DFT results

ZnPbMg₂Se₄ (space group I4̄2m) was studied in HSE06 (remark: without LO-TO splitting), where its top zone-centre optical mode equals 265 cm^-1. Sn₂Ru₂LaCa (space group P4mm) (+1.5% biaxial strain in the (001) plane) was studied in PBEsol, where its density of states within about 0.2 eV of the Fermi energy equals 0.639 states/eV per atom, its strain-induced change in total energy equals 5.848 meV per atom and its average in-plane stress (tensile positive) equals 2.646 GPa.